harmonic transition-state theory on rev-vdW-DF2 gives the reaction CH3N(CH2)CH2* → CH3N(CH)CH2* + H* on Ni(111) (remark: this method missed its lab check on barriers) a log10 of the forward rate constant in s⁻¹ at 200 °C of 8.7, a log10 of the forward rate constant in s⁻¹ at 300 °C of 9.5, a log10 of the forward rate constant in s⁻¹ at 400 °C of 10.1 and a log10 of the backward rate constant in site⁻¹ s⁻¹ at 300 °C and unit coverages of 7.6.

ωB97M-V//ωB97X-D3(BJ) gives gaseous ZnCl2(CO) (name: carbonyldichlorozinc) a C 2p contribution to the orbital occupied by the extra electron at the optimized anion geometry of 56 %, an O 2p contribution to the orbital occupied by the extra electron at the optimized anion geometry of 24 %, a Cl 3p contribution to the orbital occupied by the extra electron at the optimized anion geometry of 6 %, a Zn 4s contribution to the orbital occupied by the extra electron at the optimized anion geometry of 5 %, an excess-electron orbital weight outside the occupied free-atom shells (relaxed anion) of 7 % and an RMS orbital radius of the additional electron in the relaxed negative ion of 1.8 angstrom.

rev-vdW-DF2 gives the formation of CH2CNC* and CN* from CNC(CH2)NC* on the (0001) facet of Ru already carrying 3.9 CN* per nm² (A = 1.02 nm²) (remark: not checked against measurements; the layer rearranges into a higher form than its reference, and a lower one may exist) an energy of reaction with all species adsorbed separately of 0.66 eV.

r2SCAN ΔSCF on r2SCAN+rVV10 geometries gives a Hf atom (in C13H17HfO; bonded to O and 10 C, and to O of the surface) of the adsorbed product of the step O-H* + Hf(MeCp)2Me(OMe) → O-Hf(MeCp)2(OMe)* + CH4 on hydroxylated monoclinic HfO2(-111), with 2.3 terminal OH and 2.3 bridging OH per nm² (coverage 0.76 per nm²) (remark: its lab check passed, but had no case like this; the product may have lower forms; less sure for a transition metal in a compound) a hafnium 4f7/2 core-electron binding energy shift (ΔCEBE) from the same level in the substrate of 0.09 eV, an initial-state contribution to the Hf 4f7/2 core-level shift relative to the substrate peak of 0.25 eV and a screening component of the substrate-referenced hafnium 4f7/2 binding-energy shift of -0.16 eV.

RPBE-D3//r2SCAN+rVV10 gives Si2H6 on free-standing graphene (non-dissociative adsorption, θ = 0.77 nm⁻²) (remark: not checked against measurements) an adsorbate binding energy E_b (more negative = stronger binding) of -0.27 eV.

RPBE + transition-state theory with a kT/h prefactor predicts that a Si dangling bond (backed by two Si and one O) near the interface of HfO2/SiO2 on Si(001) (0.6 Å into the Si from interface 1, the upper (001) face of Si against SiO2, total charge 0, reaction: Si-H + H′2 → Si-H′ + HH′) (remark: one path at one site in one model; more than one step, with one saddle converged; the same calculation in HSE06 missed its lab check) has a common logarithm of the forward rate coefficient in s⁻¹, with zero-point correction, at 125 °C of -7.9, a common logarithm of the forward rate coefficient in s⁻¹, with zero-point correction, at 400 °C of 0.8, a base-10 logarithm of the reverse rate constant (s⁻¹) including zero-point energy at 125 °C of -15.2 and a base-10 logarithm of the reverse rate constant (s⁻¹) including zero-point energy at 400 °C of -3.5.

rev-vdW-DF2//r2SCAN+rVV10 gives the reaction Mo(CO)6 → Mo(CO)6* (between the inhibitors) at a full inhibitor layer of (dimethylamino)trimethylsilane (bound by SiMe3(NMe2) → SiC5H14N* + ½ H2; 2.0 per nm²) on clean Mo(110) (supercell area of 1.54 nm²) (remark: not checked against measurements; other bonds change too; the inhibitors move aside, over an unknown barrier) a reaction energy with the products still adsorbed, referenced to the separated reactants of -3.09 eV.

scalar-relativistic r2SCAN predicts that an isolated pair of neutral Ru and In atoms (lowest electronic state found, the interaction energy over the bare nuclei's repulsion) (remark: not checked against measurements) has a screening function at an interatomic distance of 0.8 Å of 0.0153, a screening function at an interatomic distance of 0.9 Å of 0.0106, a screening function at an interatomic distance of 1 Å of 0.00752, a screening function at an interatomic distance of 1.1 Å of 0.00540, a screening function at an interatomic distance of 1.2 Å of 0.00386 and a screening function at an interatomic distance of 1.3 Å of 0.00274.

HSE06-D3(BJ)//r2SCAN+rVV10 gives the reaction Ca* + 2 F* + Sn(acac)2(g) → Ca vacancy + CaF(acac)(g) + SnF(acac)(g) at a top Ca atom (originally bonded to 7 F) on CaF2 (111) surface (cell area 1.52 nm²) (remark: r2SCAN+rVV10 missed its lab check on which materials etch) an overall energy of reaction per atom etched of 5.56 eV.

r2SCAN+rVV10 predicts that the reaction B-N + HF → B-F + H-N of one molecule with one B-N bond in H-containing amorphous SiBCN (8 at.% H, simulated as Si28B24N54C8H10) (at one 1.45 Å bond picked for a low transition state and for a low product, with the attacked B bonded to 3 N, and the leaving N to 1 H and 2 B at angles of 104° and 118° to the bond) (remark: not checked against measurements; the glass is a bond-switching model; this glass's gap and easiest reactions may be those of defects) has an E(pre-reaction complex) − E(empty glass) − E(free molecule) of -0.75 eV.

PBEsol ΔSCF on r2SCAN+rVV10 geometries predicts that a surface Co atom (bonded to 9 Co, and to Mo of the adsorbate; level with the adsorbate-free surface's top heavy atom) beside reacted MoO2Cl2 (split into ClMoO2 (on Co) and Cl (on Co)) on bare Co(0001) (coverage 1.19 per nm²) (remark: its lab check passed, but had no case like this; its calibration, in a metal, may not carry over; other products may be lower; about the mean of a spin-split line) has a Co 2p3/2 core-electron binding energy (CEBE) from E_F on a scale anchored to one measured line of 778.44 eV.

r²SCAN predicts that trigonal O2Si in P3121, no. 152 (α-quartz phase, under uniaxial compressive stress along [0001]) (remark: past the first instability in r2SCAN) has a minimum Christoffel stiffness over all directions and polarizations (14% strain in compression) of -8.5 GPa and a minimum Christoffel stiffness over all directions and polarizations (16% strain in compression) of -21.7 GPa.

HSE06 on r2SCAN geometries predicts that an O atom (bonded to 1 In, 1 Ga and 1 Zn at 1.81 to 2.14 Å) in amorphous In-Ga-Zn-O (In:Ga:Zn = 3:1:2) (defect-free, melt-quenched sample 3) (remark: such values missed their lab check; a learned potential made the glass) has a nuclear quadrupole coupling constant C_Q of ¹⁷O of 5.23 MHz.

ωB97M-V//ωB97X-D3(BJ) gives electron-impact ion-pair formation from gas-phase CF3CH2CH3 giving CF3CH2CH2⁺ and H⁻ (parent molecule: 1,1,1-trifluoropropane) (remark: not checked against measurements) a 0 K thermochemical threshold energy of 12.27 eV.

HSE06//r2SCAN+rVV10 predicts that partially F-substituted Si(110):H (one H per top Si atom, 7.2 H nm⁻² exchanged for F) (cell area 1.25 nm²) (remark: r2SCAN+rVV10 missed its lab check on level shifts) has a valence band edge of the top half of the slab, referenced to the vacuum level of -6.37 eV and a conduction band minimum of the slab's upper half relative to vacuum of -4.76 eV.

HSE06 predicts that Pt on In's site in zinc-blende InP in F-43m (with the pure elements as reservoirs) (remark: a hybrid suits this metal reservoir poorly; not checked against measurements) has a defect formation energy with E_F halfway between the VBM and CBM of 1.78 eV, a thermodynamically stable charge state at E_F = E_VBM + E_g/2 of 0.00 e, a formation energy (charge +1, Fermi level at VBM) of 1.41 eV, a formation energy (charge 0, Fermi level at VBM) of 1.78 eV, a formation energy (charge -1, Fermi level at VBM) of 2.58 eV and a formation energy (charge -2, Fermi level at VBM) of 3.90 eV.

r²SCAN gives an O atom (bonded to 3 Ga; 3.18 Å from the defect) at an O vacancy (charge 0; the missing O was bonded to 3 Ga; nearest metals Ga at 1.4 Å, Ga at 1.6 Å, Ga at 2.1 Å, Ga at 2.8 Å and Ga at 3.4 Å) in amorphous In-Ga-Zn-O (In:Ga:Zn = 1:4:1) (remark: not checked against measurements; a learned potential made the glass; with the core hole its sign may differ) a ΔE_B(O 1s, initial state) with respect to the pristine-film O average of 0.20 eV and an initial-state chemical shift of the O 1s XPS binding energy from the same atom's defect-free value of 0.15 eV.

r²SCAN gives the CsCl-type RuAl(110) / 7.9 H atoms per nm² / CsCl-type RuAl(110) junction (listed from the bottom up, close-packed rows parallel) (remark: this method missed its lab check; an idealized interface; it has moments that may be an artifact) a minimum work of separation of 3.48 J/m^2.

ωB97M-V//PBE0-D3(BJ) gives the gas-phase reaction [AlMeCl2]2 → 2 AlMeCl2 a ΔH_298K of dissociation of 128.0 kJ mol⁻¹, a Gibbs free energy change of the reaction at 298 K and 1 bar of 76 kJ mol⁻¹, a Gibbs free energy change of the reaction at 500 K and 1 bar of 39 kJ mol⁻¹ and a Gibbs free energy change of the reaction at 700 K and 1 bar of 4 kJ mol⁻¹.

HSE06 gives a N_O center in cubic O3Y2 (charge +2, spin 1/2, about C1 symmetry, nucleus: O with 1 N at 1.38 Å and 3 Y at 2.27 to 2.57 Å, 1.38 Å from the atom with the most spin) a ¹⁷O hyperfine coupling (A_xx + A_yy + A_zz)/3 of -24.3 MHz, a ¹⁷O dipolar hyperfine coupling T (A∥ = a_iso + 2T) of -42.0 MHz, a nuclear quadrupole coupling constant of ¹⁷O of -10.9 MHz, a quadrupole asymmetry parameter of 0.69, a Voronoi spin population of the atom of 0.234 electrons and a PAW-sphere s spin population of the atom of 0.004 electrons.

transition-state theory with Eckart tunneling on PW6B95-D3(BJ)//ωB97X-D3(BJ) gives the gas-phase reaction Hf(CH3O)(MeCp)2(CH3) + Si(NH2)4 → Hf(MeCp)2(CH3)(NH2) + Si(NH2)3(OCH3) (second reactant: a molecular model of an amino group; surface modeled: silicon nitride) (remark: not checked against measurements) a base-10 logarithm of the limiting high-pressure rate constant k_∞ in cm³ molecule⁻¹ s⁻¹ at 100 °C of -21.7, a base-10 logarithm of the limiting high-pressure rate constant k_∞ in cm³ molecule⁻¹ s⁻¹ at 200 °C of -20.7, a base-10 logarithm of the limiting high-pressure rate constant k_∞ in cm³ molecule⁻¹ s⁻¹ at 300 °C of -19.9 and a base-10 logarithm of the limiting high-pressure rate constant k_∞ in cm³ molecule⁻¹ s⁻¹ at 400 °C of -19.4.

RPBE//r2SCAN+rVV10 predicts that the reaction O-H* + Hf(NMe2)4 → O-Hf(NMe2)3* + HNMe2 (first ligand exchange) on hydroxylated hexagonal La2O3(0001) with a surface OH concentration of 10.0 × 10¹⁴ cm⁻² (surface supercell of 1.20 nm²) (remark: not checked against measurements) has a reactant adsorption energy (negative if bound) of 1.38 eV, an E(separated products) − E(separated reactants) of -0.12 eV, an overall reaction energy at the best site found, separated reactants to separated products of -0.54 eV, an energy of reaction from isolated reactants to adsorbed products, before any product desorbs of 0.51 eV and an energy required to desorb the gaseous product of -0.63 eV.

LAK on r2SCAN geometries predicts that an In atom (neighbours O at 2.04, 2.10, 2.10, 2.25 and 2.37 Å; nearest metal Ga at 2.97 Å; 2.33 Å from the defect) at an O vacancy (charge +1; the missing O was bonded to 1 In and 2 Ga; nearest metals Ga at 1.8 Å, Ga at 1.8 Å, In at 2.3 Å, Zn at 3.1 Å and Ga at 3.4 Å) in amorphous In-Ga-Zn-O (In:Ga:Zn = 1:1:2) (remark: not checked against measurements; a learned potential made the glass; the isotropic part lacks core polarization; this form is never the stable one in HSE06) has an A_iso(¹¹⁵In) of -53.8 MHz, a smallest-magnitude principal value of the ¹¹⁵In hyperfine tensor of -38.8 MHz, a principal value of A(¹¹⁵In) with the second-largest magnitude of -60.2 MHz and a ¹¹⁵In hyperfine coupling tensor principal component (largest in magnitude) of -62.5 MHz.

optB88-vdW//rev-vdW-DF2 predicts that Al(acac)(CH3) adsorbed on Al/Co-terminated CoAl(110) (acac: acetylacetonate) (remark: the same calculation in rev-vdW-DF2 missed its lab check; the program warned about an electronic state) has a formation energy relative to Al(s), CH4(g), H2O(g) and H2(g) of 1.81 eV.